[r2SCAN] Ti3PdPt3AlGe4 [R3m, no. 160]: volume per atom = 17.5 Å³/atom
[r2SCAN] Tl2CdO2 [R-3m, no. 166]: volume per atom = 19.2 Å³/atom
[r2SCAN] RhZnAl2 [P63/mmc]: volume per atom = 15.1 Å³/atom
[r2SCAN] Na2SrC3 [I4/mmm, no. 139]: volume per atom = 15.5 Å³/atom